CsAlC2O6 [R-3] by r2SCAN-L -> E_form -2.01 eV/atom
TlCdInBr6 [P312] by r2SCAN+rVV10 -> E_form -1.19 eV/atom
Zn7Al [Fm-3m] by HSE06 (remark: doubtful: it includes the strain energy of another functional's geometry) -> E_form 0.05 eV/atom
Mn5Al3 [Im-3m] by LDA (remark: doubtful: it includes the strain energy of another functional's geometry) -> E_form 0.07 eV/atom
Sr2PdAl [R3m] by vdW-DF2 -> E_form -0.59 eV/atom
HfNiGe [Pnma] by rSCAN (remark: doubtful: it includes the strain energy of another functional's geometry) -> E_form -0.78 eV/atom
SrCuZnGa [R3m] by TM (remark: doubtful: it includes the strain energy of another functional's geometry) -> E_form -0.21 eV/atom
Ta3MoSiP3 [Amm2] by r2SCAN-L (remark: doubtful: it includes the strain energy of another functional's geometry) -> E_form -0.68 eV/atom
Cs4Rb2OTe2 [C2/m] by PBEsol -> E_form -1.05 eV/atom
Ba3SrZnAu [Pmm2] by PBEsol -> E_form -0.22 eV/atom
CrMoPd8 [P4/m] by PET-OMat-S (machine-learned potential) (remark: not the ground state) -> E_form -0.08 eV/atom
HfTi5W2Zn4 [I4/mmm] by r2SCAN -> E_form -0.18 eV/atom